ScGeSb3Te7 [P3m1], neutral Ge-on-Te antisite (site 2 of 7), 36-atom cell by r²SCAN -> net spin magnetisation per cell 0.001 μB, max. atomic spin moment m$_s$ 0.000 μB
barium zirconate (BaZrO$_3$) [I4/mcm], $\mathrm{Cr_{Zr}}$, 1/8 substitution by r²SCAN (remark: doubtful) -> net spin magnetisation per cell 2 μB, max. atomic spin moment m$_s$ 1.870 μB
BaZnCO$_3$F$_2$ [P6$_3$/m], $\mathrm{B_{C}}$, with 16.7% boron by r²SCAN -> net spin magnetisation per cell 1 μB, max. atomic spin moment m$_s$ 0.198 μB
InAl$_5$P$_2$As$_4$ [P1], neutral $\mathrm{Va_{As}}$ (site 3 of 4), supercell of 24 atoms by r²SCAN+D3(BJ)-ATM -> net spin magnetisation per cell 0.905 μB, max. atomic spin moment m$_s$ 0.102 μB
Mg$_3$Cd$_3$S$_4$Te$_2$ [Cm], neutral $\mathrm{Mg_{i}}$, supercell of 36 atoms by GGA-PBEsol (remark: doubtful) -> net spin magnetisation per cell 0.248 μB, max. atomic spin moment m$_s$ 0.063 μB
stannite-type Cu2HgSnTe4, Mo substituting for Hg (Mo_Hg), on 1 of 4 sublattice sites by GGA-PBEsol (remark: doubtful: the moment doesn't fit the electron count, so bands are partly filled on this k-mesh) -> net spin magnetisation per cell 1.338 μB, max. atomic spin moment m$_s$ 0.814 μB
Cd5ZnS2Se4 [P31m], neutral S-on-Cd antisite (next to 1 S and 3 Se), 36-atom cell by r²SCAN -> net spin magnetisation per cell 1.999 μB, max. atomic spin moment m$_s$ 0.603 μB
TlNiGaF$_6$ [P312], neutral $\mathrm{Li_{i}}$, supercell of 27 atoms by r²SCAN -> net spin magnetisation per cell 5 μB, max. atomic spin moment m$_s$ 1.508 μB
InGa$_3$Al$_4$P$_8$ [R3m], neutral $\mathrm{Va_{P}}$ (site 8 of 8), supercell of 48 atoms by LDA (remark: doubtful) -> net spin magnetisation per cell 0.001 μB, max. atomic spin moment m$_s$ 0.000 μB
wurtzite ZnS [P63mc], Sb substituting for Zn, 5.56% Sb by GGA-PBEsol -> net spin magnetisation per cell 0.996 μB, max. atomic spin moment m$_s$ 0.233 μB
Mg$_5$Zn$_3$O$_8$ [P2/m], $\mathrm{Ag_{Mg}}$ (site 3 of 3), 1/10 substitution by r²SCAN+rVV10 -> net spin magnetisation per cell 1 μB, max. atomic spin moment m$_s$ 0.428 μB
ferroelectric lithium niobate [R3c], $\mathrm{Ga_{Li}}$, 1/8 substitution by LDA (remark: doubtful: the moment doesn't fit the electron count, so bands are partly filled on this k-mesh) -> net spin magnetisation per cell 0.536 μB, max. atomic spin moment m$_s$ 0.088 μB
NaCl-type plutonium monobismuthide, $\mathrm{W_{Pu}}$, 1/16 substitution by HSE (remark: doubtful) -> net spin magnetisation per cell 78.14 μB
hexagonal La2O3 [P-3m1], H substituting for O (4-fold site), 1 in 27 by HSE (remark: doubtful) -> net spin magnetisation per cell 1 μB
scheelite-type BaWO4 [I41/a], Ge substituting for W, 1 in 4 by GGA-PBEsol -> net spin magnetisation per cell 2 μB, max. atomic spin moment m$_s$ 0.402 μB
Hf$_2$VS$_4$Te$_2$, $\mathrm{Cl_{S}}$ (next to 1 Hf and 2 V) in a sheet, 1/12 substitution by HSE (remark: doubtful) -> net spin magnetisation per cell 6 μB
SrHfO3 [Pnma], Ca substituting for Hf, 1 in 8 by GGA-PBEsol -> net spin magnetisation per cell 1.995 μB, max. atomic spin moment m$_s$ 0.205 μB
BiAlO3 [P4mm], Cd substituting for Al, 1 in 8 by r²SCAN+D3(BJ)-ATM (remark: doubtful: the moment doesn't fit the electron count, so bands are partly filled on this k-mesh) -> net spin magnetisation per cell 0.630 μB, max. atomic spin moment m$_s$ 0.059 μB
Ba$_3$NiO$_4$ [R-3c], $\mathrm{As_{Ni}}$, 1/4 substitution by r²SCAN+rVV10 -> net spin magnetisation per cell 5 μB, max. atomic spin moment m$_s$ 1.303 μB
h-tungsten(VI) oxide [P6$_3$/mcm], $\mathrm{N_{O}}$ (next to 1 W), 1/18 substitution by GGA-PBEsol -> net spin magnetisation per cell 1 μB, max. atomic spin moment m$_s$ 0.503 μB
Ga$_5$Al$_3$P$_3$As$_5$ [P3m1], neutral $\mathrm{Ga_{i}}$, supercell of 48 atoms by DD-r²SCANH (remark: doubtful) -> net spin magnetisation per cell 1 μB
LiBiZr2O6 [R3], F substituting for O (site 2 of 2), 8.33% F by GGA-PBEsol (remark: doubtful) -> net spin magnetisation per cell 0.490 μB, max. atomic spin moment m$_s$ 0.093 μB
Cu$_3$Ga$_3$Se$_2$Te$_4$ [C2], $\mathrm{Ni_{Cu}}$ (site 3 of 3), with 16.7% nickel by LDA -> net spin magnetisation per cell 1 μB, max. atomic spin moment m$_s$ 0.687 μB
GaSH [P1], $\mathrm{P_{S}}$ (site 1 of 2), 1/8 substitution by BEEF-vdW -> net spin magnetisation per cell 0.997 μB, max. atomic spin moment m$_s$ 0.216 μB
rutile magnesium fluoride [P4$_2$/mnm], $\mathrm{Bi_{Mg}}$, 1/8 substitution by TASK -> net spin magnetisation per cell 0.996 μB
Lu2ScAlO6 [R3], Pb substituting for Sc, 1 in 4 by r²SCAN+rVV10 -> net spin magnetisation per cell 1 μB, max. atomic spin moment m$_s$ 0.171 μB
soluble anhydrite (calcium sulfate) [P6$_4$22], $\mathrm{Na_{Ca}}$, 1/6 substitution by GGA-PBEsol -> net spin magnetisation per cell 0.979 μB, max. atomic spin moment m$_s$ 0.059 μB
zirconium dioxide (ZrO$_2$) [P4$_2$/nmc], $\mathrm{Cd_{Zr}}$, 1/16 substitution by r²SCAN -> net spin magnetisation per cell 2 μB, max. atomic spin moment m$_s$ 0.235 μB
Bi$_3$InSe$_6$ [Cm], $\mathrm{Hf_{Bi}}$ (site 1 of 3), 1/9 substitution by r²SCAN-L (remark: doubtful) -> net spin magnetisation per cell 0.996 μB
sodium hexafluorovanadate(III) (Na$_3$VF$_6$) [P2$_1$/c], $\mathrm{Hg_{Na}}$ (7-fold site), with 16.7% mercury by BEEF-vdW -> net spin magnetisation per cell 3 μB, max. atomic spin moment m$_s$ 1.468 μB
Mn$_2$CoAl [F-43m], $\mathrm{Ag_{Mn}}$ (next to 4 Co and 4 Mn), 1/16 substitution by r²SCAN+rVV10 (remark: doubtful: the moment doesn't fit the electron count, so bands are partly filled on this k-mesh) -> net spin magnetisation per cell 58.6 μB, max. atomic spin moment m$_s$ 3.587 μB
Ga$_7$AlP$_8$ [Pm], neutral $\mathrm{H_{i}}$, supercell of 32 atoms by GGA-PBEsol (remark: doubtful: the moment doesn't fit the electron count, so bands are partly filled on this k-mesh) -> net spin magnetisation per cell 0.845 μB, max. atomic spin moment m$_s$ 0.046 μB